{"compound": "Ca₂Ga₆La", "space_group": "P6/mmm", "method": "r2SCAN meta-GGA", "heat of formation [eV atom⁻¹]": -0.66}